Computed values

With r2SCAN meta-GGA, we obtain for Al3Pt6TiSc2 (I4/mmm) a ρ_calc of 12.20 g cm⁻³, an energy above the convex hull of competing phases of 80 meV per atom, a cohesive energy of 5.93 eV/atom and a DOS at the Fermi level of 0.46 per eV per atom.
With r²SCAN+rVV10, we obtain for V2TaS6 (P2_1/m) a ρ_calc of 4.68 g cm⁻³, an energy above the convex hull of competing phases of 6 meV per atom, a cohesive energy of 5.17 eV/atom and a DOS at the Fermi level of 0.28 per eV per atom.
When Bi2O3 (P21/c) is measured, the cohesive energy is 3.61 eV per atom (heats of formation). When Bi2O3 (bismite, P21/c) is measured, the density is 9200 kg/m³ (298 K). With r2SCAN meta-GGA, we obtain for epsilon-Bi2O3 (Pccn) a ρ_calc of 8.51 g cm⁻³, an energy above the convex hull of competing phases of -40 meV per atom and a cohesive energy of 3.90 eV/atom.
With r2SCAN meta-GGA, we obtain for Rb4HgGa12Sb6P4 (I-43m) a ρ_calc of 5.49 g cm⁻³, an energy above the convex hull of competing phases of 27 meV per atom and a cohesive energy of 2.83 eV/atom.
Calculations on SnSc2Se4 (Cmcm) with r²SCAN+rVV10 yield a ρ_calc of 5.17 g cm⁻³, an energy above the convex hull of competing phases of 37 meV per atom and a cohesive energy of 4.75 eV/atom.
Measurements on SrO2 (tetragonal, I4/mmm) find a density of 4.78 g/cm³ (298 K). With rev-vdW-DF2, we obtain for SrO2 (Pna2_1) a ρ_calc of 4.47 g cm⁻³ and an energy above the convex hull of competing phases of -115 meV per atom.
Calculations on CsPrCdS3 (Cmcm) with r2SCAN meta-GGA yield a ρ_calc of 4.32 g cm⁻³.
With r²SCAN+rVV10, we obtain for LiAgSn2Si3As6 (I222) a ρ_calc of 4.86 g cm⁻³, an energy above the convex hull of competing phases of 24 meV per atom and a cohesive energy of 3.58 eV/atom.
With r²SCAN+rVV10, we obtain for ZnB2Se4 (I-4) a ρ_calc of 5.18 g cm⁻³, an energy above the convex hull of competing phases of 33 meV per atom and a cohesive energy of 3.93 eV/atom.
Experiment gives WMgO4 (P2/c) a density of 6.89 g/cm³. Calculations on WMgO4 (P-1) with r²SCAN+U yield a ρ_calc of 5.92 g cm⁻³ and an energy above the convex hull of competing phases of 37 meV per atom.
With r²SCAN+rVV10, we obtain for Al3Be4Si5C7N3 (R3m) a ρ_calc of 3.09 g cm⁻³, an energy above the convex hull of competing phases of 47 meV per atom and a cohesive energy of 6.06 eV/atom.
Calculations on NbTi2C3 (P-3m1) with r2SCAN meta-GGA yield a ρ_calc of 5.91 g cm⁻³, an energy above the convex hull of competing phases of 10 meV per atom, a cohesive energy of 7.33 eV/atom and a DOS at the Fermi level of 0.26 per eV per atom.
Calculations on SnAl4Rb2Te8 (C2) with r2SCAN meta-GGA yield a ρ_calc of 4.55 g cm⁻³, an energy above the convex hull of competing phases of 46 meV per atom and a cohesive energy of 3.19 eV/atom.
Calculations on CrFeBi2O6 (R3) with r2SCAN meta-GGA yield a ρ_calc of 8.47 g cm⁻³ and a cohesive energy of 4.61 eV/atom.
Calculations on TiPt2O6 (Pmn2_1) with r²SCAN+U yield a ρ_calc of 9.24 g cm⁻³ and an energy above the convex hull of competing phases of 15 meV per atom.
With r2SCAN meta-GGA, we obtain for La2Tm6CP6 (Fm-3m) a ρ_calc of 6.80 g cm⁻³ and a DOS at the Fermi level of 0.258 per eV per atom.
When HfB2 (P6/mmm) is measured, the density is 11.19 g/cm³ (hexagonal, theoretical density) and the cohesive energy is 494 kcal/mol (derived from formation enthalpy at 298 K). Calculations on hexagonal HfB2 with r²SCAN+rVV10 yield a ρ_calc of 11.27 g cm⁻³, an energy above the convex hull of competing phases of -276 meV per atom, a cohesive energy of 7.53 eV/atom and a DOS at the Fermi level of 0.09 per eV per atom.
With r²SCAN+U, we obtain for VNiBiPbO6 (R3) a ρ_calc of 8.61 g cm⁻³ and an energy above the convex hull of competing phases of 126 meV per atom.
Calculations on NaGe3N4 (Pbca) with r²SCAN+rVV10 yield a ρ_calc of 4.93 g cm⁻³, an energy above the convex hull of competing phases of 29 meV per atom and a cohesive energy of 4.38 eV/atom.
With r²SCAN+rVV10, we obtain for Ba12Rh5Ag (C2/m) a ρ_calc of 4.92 g cm⁻³, an energy above the convex hull of competing phases of 40 meV per atom, a cohesive energy of 3.44 eV/atom and a DOS at the Fermi level of 0.72 per eV per atom.
With r2SCAN meta-GGA, we obtain for NaCaTiTaO6 (P-1) a ρ_calc of 5.64 g cm⁻³ and a cohesive energy of 6.45 eV/atom.
With r2SCAN meta-GGA, we obtain for Be4CoSi (F-43m) a ρ_calc of 4.08 g cm⁻³, an energy above the convex hull of competing phases of 27 meV per atom, a cohesive energy of 4.24 eV/atom and a DOS at the Fermi level of 0.27 per eV per atom.
In experiments on TiBaO3 (P4mm), the density is 5.9 g/cm³. With r2SCAN meta-GGA, we obtain for rhombohedral TiBaO3 a ρ_calc of 5.94 g cm⁻³, an energy above the convex hull of competing phases of -41 meV per atom and a cohesive energy of 6.46 eV/atom.
With r²SCAN+rVV10, we obtain for Cd2HgSeS2 (Imm2) a ρ_calc of 5.98 g cm⁻³ and an energy above the convex hull of competing phases of 32 meV per atom.